[PBEsol + Boltzmann transport] CsCl-type LiAg (space group Pm-3m) (remark: the same calculation in r2SCAN missed its lab check): electron mean free path at 295 K, as ρλ over the phonon-limited resistivity = 13.1 nm, current-weighted electron mean free path at 295 K = 14.7 nm
[ωB97X-D3(BJ)] reactant complex of the gas-phase oxidative addition Ir(C2H4)Cp + CH3CH2I → Ir(C2H4)(C2H5)CpI, singlet: entropy at 298 K and 1 bar relative to the separated reactants = -177.5 J/(mol K), total Hirshfeld charge on the first reactant's atoms = -0.21 e
[ωB97M-V/C-PCM//B3LYP-D4 with no outer waters and a literature proton hydration energy] loss of H⁺ from the neutral complex [Zn(C3H2O4)(H2O)4] to give [Zn(C3H2O4)(OH)(H2O)3]⁻ in water, ligand, in any protonation state: malonate (remark: the same calculation in ωB97M-V/SMD missed its lab check): pKa at 25 °C = 11.4
[transition-state theory on r²SCAN+rVV10] dried a-SiO2 substrate with strained Si exposed at the surface and free OH at 1.4 groups/nm², reaction PH2(tBu) → PH(tBu)* + H* (opening one of the surface's Si-O bonds; PH2(tBu) = (tert-butyl)phosphine), 1.45 nm² cell, gas at 10 Pa (remark: this method missed its lab check on sticking probabilities; one patch of a glass that a learned potential made; the product can fall back, so it assumes a further step that takes 1 s; the slab has a lower form; with estimated vibrations): log10 of the net rate per site in s⁻¹, ignoring competing reactions (150 °C) = -5.9, log10 of the net rate per site in s⁻¹, ignoring competing reactions (250 °C) = -6.7, log10 of the net rate per site in s⁻¹, ignoring competing reactions (350 °C) = -7.7, log10 of the net rate per site in s⁻¹, ignoring competing reactions (450 °C) = -8.5
[B3LYP-D4/C-PCM] splitting of the silicon–hydrogen bond of SiH2(SiH3)–H (a cluster mimicking silicon) by HF dissolved in water, 3 further explicit waters, etchant at 1 mol/L, direct path with no adduct (remark: this method missed its lab check): Gibbs energy rise at 25 °C (between the two points that set ωB97M-V's barrier) = 104.5 kJ/mol
[HSE06 ΔSCF on r²SCAN+rVV10 geometries] hydroxylated monoclinic ZrO2(-111), with 4.5 bridging OH per nm², surface Zr atom (bonded to 6 O, and to F of the adsorbate; 1.4 Å below the adsorbate-free surface's top heavy atom; one of 2 alike) beside reacted F2 (split into 2 × F (on Zr)), coverage 0.75 per nm² (remark: its lab check passed, but had no case like this; its calibration, in a metal, may not carry over; other products may be lower; less sure for a transition metal in a compound): core-level Zr 3d5/2 binding energy (from the vacuum level of the adsorbate-free surface, calibrated to one measured line) = 186.33 eV
[a mean-field microkinetic model on optB88-vdW//rev-vdW-DF2 (worse than guessing on published processes)] thermal ALD of CoSi2 on Si-terminated CoSi2(111) from Co(EtCp)2, then SiH4, then H2, doses: 10 Pa for 2 s then 100 Pa for 10 s then 100 Pa for 10 s, with 5 s purges (remark: this model missed its lab check; growth from the precursor alone may be false; the model has no sink for the precursor's carbon, so any that stays limits growth; no growth of CoSi2, with solid SiC favoured; that may be false, as this functional puts deposition too far uphill): net Co growth per cycle (100 °C) = 0.00 atoms/nm², net Si growth per cycle (100 °C) = 0.00 atoms/nm², net Co growth per cycle (200 °C) = 0.00 atoms/nm², net Si growth per cycle (200 °C) = 0.00 atoms/nm²
[ωB97M-V without VV10//ωB97X-D3(BJ)] gaseous Mo(cod)(CO), name: carbonyl(1,5-cyclooctadiene)molybdenum: dipole moment = 3.91 D
[B2GP-PLYP-D3(BJ)//ωB97X-D3(BJ)] gas-phase dissociative electron attachment e⁻ + tBuNH2 → NHtBu⁻ + H, parent molecule: tert-butylamine (remark: not checked against measurements): thermochemical threshold energy at 0 K = 3.46 eV
[r²SCAN+rVV10] amorphous carbon hydrogenated to 36 at.% H (model composition C96H54), over 5 cells of 150 atoms (remark: the glass is a bond-switching model): density = 1.79 g/cm³
[r²SCAN] amorphous mixed oxide of indium, gallium and zinc in the atomic proportions 1:1:2, Ga atom (bonded to 4 O; 3.91 Å from the defect) at interstitial H (charge -1; as H on metal; nearest metals Zn at 1.7 Å, In at 1.9 Å, Ga at 2.9 Å, Zn at 3.4 Å and Zn at 3.5 Å) (remark: not checked against measurements; a learned potential made the glass; usually not the lowest form at this charge; without the cell's charged background, about 0.2 eV higher per unit of positive charge; with the core hole its sign may differ): initial-state Ga 1s binding-energy shift (relative to its element's mean in the defect-free film) = 0.70 eV, initial-state Ga 1s binding-energy shift (relative to the same atom without the defect) = 0.12 eV
[BEEF-vdW on rev-vdW-DF2 geometries] unmodified Cu2O (111) surface, ordered monolayer of the phosphonic acid C12H11O3P (R-PO(OH)2 → RPO3H* + H*, R = biphenyl-4-yl, H* on a surface anion), 3.23 molecules per nm², 1 per cell (remark: not checked against measurements; a non-stoichiometric surface may be more stable; includes a rearrangement of the surface): reaction energy per molecule (from the uncoated surface and the gas, negative if favourable) = -2.54 eV
[ωB97X-D3(BJ)] saddle point for the gas-phase RuO4 + SiH4 → RuO2(SiH3O)(OH) addition, singlet path: magnitude of the imaginary frequency = 628 cm-1, total Hirshfeld charge on the first reactant's atoms = -0.04 e
[r²SCAN] amorphous InGaZnO4 (cooled at 270 K/ps), O atom (bonded to 3 Zn; to 1 In and 3 Zn without the defect; 2.92 Å from the defect) at an O vacancy holding one H (charge -1; as H on metal; the missing O was bonded to 1 In and 3 Zn; nearest metals In at 1.6 Å, In at 1.8 Å, Zn at 2.0 Å, Zn at 3.6 Å and In at 3.9 Å) (remark: not checked against measurements; a learned potential made the glass; metals trap two of the electrons, and in HSE06 such forms are almost never as stable as charge +1; includes a lasting rearrangement of the glass; without the cell's charged background, about 0.2 eV higher per unit of positive charge; with the core hole its sign may differ): initial-state O 1s binding-energy shift (relative to its element's mean in the defect-free film) = -0.59 eV, initial-state O 1s binding-energy shift (relative to the same atom without the defect) = -0.82 eV
[HSE06 on r²SCAN+rVV10 geometries] wurtzite AlN alloyed with In at 33.3% of the cation sites, (0001) film at +3% biaxial strain, one quasi-random Al32In16N48 cell (remark: this method missed its lab check): calculated band gap (counting any defect levels) = 2.92 eV
[HSE06] polar orthorhombic (Pca21) HfO2 with Y on 6.25% of the cation sites, compensating vacancies on 1.56% of the O sites and uncompensated vacancies on 1.56% of the O sites, stress-free, one quasi-random Hf30Y2O62 cell, single domain, axis 1 the long one and 3 along the polarization as counted from fluorite (remark: not checked against measurements): piezoelectric constant e33 = -1.24 C/m², piezoelectric constant e31 = -1.46 C/m², piezoelectric constant e32 = -1.23 C/m², piezoelectric constant e15 = -0.23 C/m², piezoelectric constant e24 = 0.55 C/m²
[r²SCAN] GaAs (gallium(III) arsenide), fluorine at the arsenic position (FAs), charge 0, atom: Ga with 4 As at 2.43 to 2.47 Å, 4.8 Å from the defect: Bader charge of Ga (ground state) = 0.66 e, change in the Bader charge of Ga (from the perfect crystal) = -0.01 e
[r²SCAN] amorphous mixed oxide of indium, gallium and zinc in the atomic proportions 2:1:1, In atom (neighbours O at 2.14, 2.15, 2.17, 2.17 and 2.41 Å; nearest metal Ga at 3.15 Å; 2.27 Å from the defect) at an O vacancy (charge +1; the missing O was bonded to 3 In and 1 Zn; nearest metals In at 2.1 Å, Zn at 2.2 Å, In at 2.3 Å, In at 2.5 Å and Ga at 3.3 Å) (remark: a learned potential made the glass; it may ionize in a larger cell; this form is never the stable one in HSE06): net s spin on the atom (in its PAW sphere) = 0.042 electrons, net p spin on the atom (in its PAW sphere) = 0.018 electrons, net d spin on the atom (in its PAW sphere) = 0.003 electrons
[B2GP-PLYP-D3(BJ)//ωB97X-D3(BJ)] gas-phase SbOCl3 fragmenting into SbCl3 and atomic oxygen (remark: not checked against measurements): bond dissociation energy at 0 K = 2.28 eV
[HSE06 on r²SCAN geometries] amorphous mixed oxide of indium, gallium and zinc in the atomic proportions 1:3:2, O atom (bonded to 1 In, 2 Ga and 1 Zn at 1.89 to 2.28 Å), defect-free, quenched sample 4 (remark: such values missed their lab check; a learned potential made the glass): quadrupole coupling C_Q of ¹⁷O = -3.07 MHz
[DD-r²SCAN] diamond cubic Si (space group Fd-3m), vacancy of Si next to interstitial O, in its lowest form at each charge: lowest principal value of the elastic dipole (positive if it expands the crystal) (charge +1, Fermi level at the valence band top) = -11.5 eV, middle principal value of the elastic dipole (positive if it expands the crystal) (charge +1, Fermi level at the valence band top) = -0.7 eV, highest principal value of the elastic dipole (positive if it expands the crystal) (charge +1, Fermi level at the valence band top) = 3.3 eV
[ωB97M-V/SMD//B3LYP-D4] first intermediate in the aqueous cleavage of the Si-O bond of Si(OSiH3)F2-OSiH3 (a cluster model of SiO2) by HF with H3PO4, 3 further explicit waters, etchant at 1 mol/L, its parts already together, associative path; at this point: adduct: Si-O Wiberg bond order (bond to the leaving group) = 0.64, intrinsic atomic orbital charge on the central Si = 2.00 e, intrinsic atomic orbital charge on the leaving O = -0.98 e
[r²SCAN+rVV10] wurtzite GaN with Zn on 16.7% of the cation sites and Si on 16.7% of the cation sites, (0001) film at -2% biaxial strain, one quasi-random Ga32Zn8Si8N48 cell, single domain: clamped-ion piezoelectric constant e33 = -0.90 C/m², internal-strain part of the piezoelectric constant e33 = 1.42 C/m², clamped-ion elastic constant C33 = 521 GPa
[r²SCAN+rVV10 on rev-vdW-DF2 geometries] single Fe atom on freestanding 1H-NbS2 monolayer with an S divacancy formed by removing the top and bottom S atoms of one column (remark: not checked against measurements; assumes that the spin changes freely; noisy, as this method makes the sheet falsely magnetic): barrier to pass through the sheet from where it lands = 1.54 eV